InGaZnO$_{4}$ quenched into the amorphous state at 3 K ps⁻¹, O atom (neighbours Zn at 2.08 Å (which has 4 O), Ga at 2.13 Å (4 O), In at 2.16 Å (6 O), In at 2.17 Å (5 O); 2.52 Å from the defect) at interstitial H (charge -1; as H on metal; nearest metals Ga at 1.6 Å, Zn at 1.8 Å, Zn at 2.5 Å, Ga at 2.6 Å and Zn at 2.7 Å) / LAK ΔSCF on r2SCAN geometries (remark: not checked against measurements; a learned potential made the glass; usually not the lowest form at this charge; without the cell's charged background, about 0.2 eV higher per unit of positive charge) / core-level O 1s binding-energy shift (relative to its element's mean in the defect-free film) -0.58 eV